First-principles data

Calculations on dichlorobis(cyclopentadienyl)hafnium adsorbed on a full inhibitor layer of acetic acid (bound by AcOH + OH* → C2H3O2* + H2O; 6.7 per nm²) on amorphous HfO2 with 6.7 OH/nm² (slab cell with a surface area of 1.19 nm²) with r²SCAN+rVV10 (remark: not checked against measurements; one patch of a glass that a learned potential made) yield an adsorption energy of the intact molecule, negative when bound of -0.92 eV. With a mean-field microkinetic model on r²SCAN+rVV10//rev-vdW-DF2 (worse than guessing on published processes), we obtain for TiAl growth by thermal ALD from alternating pulses of TiBr4 (first) and AlH(CH3)2 (second) on a γ-TiAl(110) substrate with Al termination (doses: 10 Pa for 2 s then 100 Pa for 10 s, with 5 s purges) (remark: this model missed its lab check; some by-products' volatility is assumed; saturation is unsure, as dense layers rebuild the surface; the slab's lower magnetic state isn't used; no growth of TiAl, with solid TiC favoured; that may be false, as this functional puts deposition too far uphill; not yet steady) a net Al deposition per ALD cycle at 100 °C of 0.00 atoms/nm² and a net Ti deposition per ALD cycle at 100 °C of 0.0067 atoms/nm². With ωB97M-V//ωB97X-D3(BJ), we obtain for the gas-phase DEA reaction Ga(O)H + e⁻ → GaH⁻ + O (remark: not checked against measurements) an Eth (thermochemical, 0 K) of 4.11 eV. Calculations on the aqueous cleavage of the Si-O bond of Si(OSiH3)(OH)2-OH (a cluster model of SiO2) by HF2⁻ (3 further explicit waters, etchant at 1 mol/L, associative path) with r²SCAN-D4/SMD//B3LYP-D4 (remark: this method missed its lab check) yield a ΔG‡ at 25 °C (maximum rise in G from the reactants or any prior minimum) of 43.9 kJ mol⁻¹ and a log10 of the reaction rate per bond in 1/s from the Eyring equation at 25 °C with 1 M etchant of 5.1. Calculations on a Ga atom (bonded to 4 O; 3.50 Å from the defect) at an O vacancy holding one H (charge -1; as H on metal; the missing O was bonded to 1 Ga and 2 Zn; nearest metals Zn at 1.8 Å, Zn at 2.5 Å, Ga at 2.7 Å, Zn at 3.4 Å and Ga at 3.8 Å) in low-density amorphous InGaZnO4 (5.53 g/cm³) with HSE06 on r²SCAN geometries (remark: such values missed their lab check; a learned potential made the glass; metals trap two of the electrons, and in HSE06 such forms are almost never as stable as charge +1) yield a ⁷¹Ga quadrupole coupling constant (C_Q) of -12.9 MHz. Calculations on A15 Mo3Ge [Pm-3n, no. 223] (J ⟂ [100] within the (001) surface plane, single crystal, Fuchs-Sondheimer-type diffuse surfaces with p = 0) with r²SCAN + a Boltzmann size-effect model (remark: not checked against measurements; its bulk resistivity comes from a calculation that missed its lab check) yield an electrical resistivity as a 5 nm thin film at 295 K of 25.1 μΩ·cm, an electrical resistivity as a 10 nm thin film at 295 K of 20.0 μΩ·cm and an electrical resistivity as a 20 nm thin film at 295 K of 17.4 μΩ·cm. Calculations on aluminum(III) oxide [R-3c, no. 167] (corundum lattice, loaded perpendicular to (11-20) at constant lateral cell dimensions) with HSE06 on r²SCAN geometries (remark: not checked against measurements; in r2SCAN an instability sets in before the peak) yield a uniaxial-strain theoretical strength σth (estimated at the strain of the r²SCAN stress peak) of 41.8 GPa. Calculations on reacted HfCp2Me2 (split into C11H13Hf (on Ru) and CH3 (on Ru)) on clean Ru(0001) surface (0.99 nm⁻² coverage) with r²SCAN on r²SCAN+rVV10 geometries (remark: other products may be lower) yield a post-adsorption work function φ of 3.05 eV. With rev-vdW-DF2, we obtain for rhodium (111) substrate carrying an adsorbed layer of atomic carbon (lateral cell area: 1.01 nm²) (remark: a forced packing, past saturation) an electron work function at a surface coverage of 13.9 nm⁻² of 6.05 eV and a mean atoms-in-molecules (Bader) net charge per adsorbate at 13.9 per square nanometre of -0.23 e. With LAK + Landauer transport, we obtain for the Zn-doped Σ9 (221)[1-10] symmetric tilt grain boundary in bcc Mo (substitutional (Mo replaced), solute loading 1.12 atoms per nm²) (remark: the same calculation in r2SCAN missed its lab check on pure metals' clean boundaries; may not be converged) an added area-specific resistance vs. the undoped boundary of -0.030 fΩ m², a specific resistance of 0.915 fΩ m², an electron reflection coefficient R (mean) of 51.3 % and an area-normalised Landauer conductance, G/A of 0.5608 ×10¹⁵ S/m². Calculations on the reaction PH3(g) + Cl* → PH2* + HCl(g) (exchange with a surface group; the two bonds swap partners) at a surface Ge atom next to Si on Cl/Si(001)-(2×1) (lateral cell area of 2.36 nm²) with transition-state theory on RPBE//r²SCAN+rVV10 (remark: not checked against measurements) yield a log₁₀ of the rate of crossing the barrier from the gas, per free site, in s⁻¹, at p = 1 Torr and T = 400 °C of -9.1, a log₁₀ of the rate of crossing the barrier from the gas, per free site, in s⁻¹, at p = 1 Torr and T = 600 °C of -6.4, a log₁₀ of the rate of crossing the barrier from the gas, per free site, in s⁻¹, at p = 1 Torr and T = 800 °C of -4.7 and a log₁₀ of the rate of crossing the barrier from the gas, per free site, in s⁻¹, at p = 1 Torr and T = 1000 °C of -3.5. Calculations on interstitial Zn in 3R-MoS2 [R3m] (with the pure elements as reservoirs) with r²SCAN+rVV10 with HSE06 band edges (remark: a lower state may be missing; not checked against measurements) yield a defect formation enthalpy with the Fermi energy at midgap of 1.50 eV and a stable charge state q at midgap EF of 1 e. With r²SCAN+rVV10//rev-vdW-DF2, we obtain for AlCl3F* on Al-terminated Al3Ta(110) (remark: the same calculation in rev-vdW-DF2 missed its lab check) an E_f (vs. Al(s), HCl(g), HF(g), H2(g)) of -7.50 eV. With transition-state theory on rev-vdW-DF2//r²SCAN+rVV10, we obtain for tetrakis(dimethylamido)hafnium adsorbed on a full inhibitor layer of acetylacetone (enol) (bound by Hacac + OH* → C5H7O2* + H2O; 2.0 per nm²) on amorphous TiO2 with 4.1 OH/nm² (A = 1.46 nm², P = 10 Pa) (remark: not checked against measurements; one patch of a glass that a learned potential made; with estimated vibrations) a log10(equilibrium coverage) of the molecularly adsorbed species at 250 °C, as a fraction of sites and with reactions neglected of -12.4. With r²SCAN on r²SCAN+rVV10 geometries, we obtain for a C atom (bonded to 3 H and C; one of 3 alike) of gaseous tris(methylcyclopentadienyl)yttrium (Y(MeCp)3) (isolated molecule) an atoms-in-molecules (AIM) charge on C in the ground state of 0.03 e and a QTAIM charge of C in the presence of the core hole, including the hole's charge of -1.11 e. Calculations on vacancy–substitutional complex V_Se–Nb_W in a freestanding 2H-WSe2 sheet with r²SCAN+rVV10 + SOC (remark: a carrier spreads over the cell; such values missed their lab check) yield a (0/−) CTL above the VBM of 0.36 eV, a (0/−) CTL below the CBM of 1.06 eV and a (0/-1) transition level referenced to vacuum of -4.73 eV. With r²SCAN-D4//ωB97M-V, we obtain for the gas-phase reaction BiH2(vinyl) → BiH3 + C2H2 (remark: not checked against measurements; a lower saddle may have been missed) a HTS − H_reactants at 298 K, single step of 260.1 kJ mol⁻¹. Calculations on the reaction SiH3OC(CH3)(CHC(CH3)(O))* → SiH2OC(CH3)(CHC(CH3)(O))* + H* on Ni(111) with optB88-vdW//rev-vdW-DF2 (remark: the same calculation in rev-vdW-DF2 missed its lab check; a lower, chelated state may have been missed; it probably has a faster way to split; no saddle was found on the path; further bonds break past the saddle) yield a maximum energy along the proposed reaction path, relative to the adsorbed reactant of 0.00 eV. With RPBE at r²SCAN's lattice, we obtain for C on O's site next to C on O's site in HfZrO4 [Pc] (polar orthorhombic phase, Hf and Zr in alternate (001) planes, charge -2, at a 4-fold site of O and a 3-fold site of O, C1 symmetry, local vibrational mode: the 2nd highest of 2, an asymmetric Hf-C-Zr stretch) (remark: its lab check passed, but had no case like this; may lie within the host's longitudinal optical band) a harm. freq. of 789 cm^-1. Calculations on the gas-phase ion-pair formation e⁻ + CClBrI → CBrI⁺ + Cl⁻ + e⁻ with r²SCAN-D4//ωB97X-D3(BJ) (remark: not checked against measurements) yield an Eth (thermochemical, 0 K) of 7.84 eV. With PBEsol + Landauer transport, we obtain for the asymmetric 61.9° grain boundary (1 -5 5)/(-7 -1 1) (Σ17) in CsCl-type RuAl (remark: the same calculation in r2SCAN missed its lab check on pure metals' clean boundaries; a lower structure may exist; may not be converged) a specific resistance of 2.04 fΩ m², a 1 − T̄ for electrons incident from the (1 -5 5) grain (T̄ = mean transmission probability) of 73.8 %, a 1 − T̄ for electrons incident from the (-7 -1 1) grain (T̄ = mean transmission probability) of 72.2 % and an area-normalised Landauer conductance, G/A of 0.3584 ×10¹⁵ S/m². With r²SCAN ΔSCF on HSE06 geometries, we obtain for an O atom (bonded to 2 Si at 1.62 Å with an angle of 156°; 5.4 Å into the amorphous SiO2 from the interface) in a stack of (111)Si/SiO2 structure (model no. 2) (remark: atoms' shifts narrowly missed their lab check; one small model of the interface) an O 1s core-level shift with respect to the mean binding energy in the a-SiO2 interior of 0.07 eV. Calculations on Si (Fd-3m) with C on 1.85% of the Si sites (9.2×10²⁰ cm⁻³) (periodic array of neutral dopants, at the undoped r2SCAN lattice, no spin-orbit coupling) with TASK on r²SCAN geometries (remark: not checked against measurements) yield a relative conduction band velocity at EF assuming one electron per dopant (doped over undoped, with the dopant-array band-folding correction) of 0.94, an unfolded CB spectral weight at EF assuming 1 e⁻ per dopant of 91 %, a C character of the conduction band at the Fermi level corresponding to one electron per dopant of 3.4 % and a pre-doping CB weight on the replaced atom at EF for 1 e⁻ per dopant of 1.9 %. With r²SCAN, we obtain for Si substituting for Al at the Σ5 (210)[001] symmetric tilt grain boundary in CsCl-type NiAl (most stable site, one solute atom per 0.73 nm²) a distance between the silicon solute and its closest nickel neighbor of 2.32 Å, a distance between the silicon solute and its closest aluminum neighbor of 2.85 Å, a net Bader charge of the Si solute of 0.27 e and a Voronoi polyhedral volume of the Si solute atom of 11.0 Å³.